Calculated properties

chalcopyrite silver gallium selenide, Ga-site Co by r2SCAN+rVV10 with HSE06 band edges → (0/-) thermodynamic transition level above the valence band edge 0.50 eV, (0/-) thermodynamic transition level below the conduction band edge 0.94 eV
LaNi0.25Pd0.75Ge2 in No. 63, chemically disordered alloy by r2SCAN meta-GGA → alloy mixing energy E_mix -0.3 meV atom⁻¹, Ω (regular solution model) -0.005 eV per shared site, theoretical density 7.59 g cm⁻³, volume expansion relative to Vegard's rule 0.1 %
Al2 As4 Sr3 in No. 15, native As interstitial by r2SCAN+rVV10 with HSE06 band edges → number of singly occupied orbitals in the +1 charge state 0.00, number of singly occupied orbitals in the 0 charge state 1, number of singly occupied orbitals in the -1 charge state 0.00
Sn4As3 in R-3m, neutral As vacancy, site 3a at 0 0 0, As-rich by r2SCAN+rVV10 → defect formation energy without geometry optimisation 1.47 eV
orthorhombic germanium monosulfide, Ge-site Al by r2SCAN+rVV10 with HSE06 band edges → (+/0) thermodynamic transition level above the valence band edge 0.79 eV, (+/0) thermodynamic transition level below the conduction band edge 0.90 eV, (0/-) thermodynamic transition level above the valence band edge 0.96 eV, (0/-) thermodynamic transition level below the conduction band edge 0.73 eV
Bi1 Lu1 O3 in No. 62, O-site N, site 8d at 0.18 0.56 0.67 by HSE06 hybrid DFT (remark: further charges may be stable) → (3+/2+) thermodynamic transition level above the valence band edge 0.62 eV, (3+/2+) thermodynamic transition level below the conduction band edge 3.34 eV, (2+/-) thermodynamic transition level above the valence band edge 0.76 eV, (2+/-) thermodynamic transition level below the conduction band edge 3.20 eV
wurtzite gallium nitride in No. 186, N-site As adjacent to a Li interstitial by HSE06 hybrid DFT → net spin magnetic moment ms at defect charge +2 1 Bohr magnetons, net spin magnetic moment ms at defect charge +1 0 Bohr magnetons
Li1 N1 Sr1 in No. 131, (100) surface plane, outermost layer a half-occupied layer of Li2N, subsurface Sr2N, from the bulk band edges by HSE06 hybrid DFT → valence band maximum below the vacuum level 3.09 eV